Compound & Space group & Functional & Result \\
\hline
Cu2SiF8 & #12 & r²SCAN+U+rVV10 & crystal density 4.02 g/cm3; energy above the convex hull of competing phases 21 meV atom⁻¹ \\
sodium calcium nitride Na4Ca2N & #164 & r²SCAN+rVV10 & crystal density 1.44 g/cm3; energy above the convex hull of competing phases 9 meV atom⁻¹; cohesive energy (E_coh) 2.36 eV/atom; DOS at E_F 0.37 per eV per atom \\